Computed values

Q: What does v2-sregTM give for ordered Rb0.5Li0.5Cl(100) (#129) (slab thickness = 4.7 Å)?
A: The valence band maximum below the vacuum level is 6.72 eV.

Q: What does HSE06 give for the (010) surface plane of Cu2GeS3 (copper germanium sulfide) (#43) (slab thickness = 16.7 Å)?
A: The valence band maximum below the vacuum level is 5.76 eV.

Q: What does r²SCAN give for CsO4Br(001) (#141) (slab thickness = 7.4 Å)?
A: The valence band maximum below the vacuum level is 7.60 eV.

Task: estimate the LDA result for AgYBaSe3(110) (#63) (slab thickness = 12.1 Å).
Answer: valence band maximum below the vacuum level 4.84 eV

Experimentally, HgS (phase not stated) has an ionisation energy of 5.9 eV (photoelectric threshold).
Q: What does r²SCAN give for the (001) surface of HgS (P42/mnm) (12.5 Å film)?
A: The valence band maximum below the vacuum level is 5.90 eV.

Q: What does rVV10 give for a sheet of RhTeBr (#12) (2-layer stack)?
A: The valence band maximum below the vacuum level is 5.31 eV.

Task: estimate the LDA result for a substitutional Te impurity at the Se site (TeSe) (site 1 of 2) in a sheet of Sb2Se3 (antimony selenide) (1/18 substitution) (remark: doubtful: the result may have an error that comes from the set-up or the analysis).
Answer: valence band maximum below the vacuum level 5.05 eV

Task: estimate the r²SCAN result for a (001) film of BiRuPb2O6 (slab thickness of about 8 Å, indexed in the ordered cell, Pb atoms nearest the surface replaced with Ba).
Answer: valence band maximum below the vacuum level 2.66 eV

Task: estimate the LDA result for the (010) surface plane of SrSiO3 (strontium metasilicate) (#33) (slab thickness = 11.3 Å).
Answer: valence band maximum below the vacuum level 5.39 eV

Q: What does MS2 give for a sheet of IrSF (P3m1) (1 layer) (remark: doubtful)?
A: The valence band maximum below the vacuum level is 5.87 eV.

Task: estimate the r²SCAN+rVV10 result for FeBaTeO6(11-20) (#149) (slab thickness = 10.2 Å).
Answer: valence band maximum below the vacuum level 6.59 eV

Task: estimate the HSE12s result for trirutile nickel tantalate(100) (slab thickness = 9.5 Å) (remark: doubtful: the k-points may have missed a band edge, or a crossing of bands).
Answer: valence band maximum below the vacuum level 9.32 eV